Simulation summary

[DFT (LDA)] Cd3SnSeTe3 [Amm2], [100], [010] shear strain component = +4.5%: calculated electronic band gap = 0.0 eV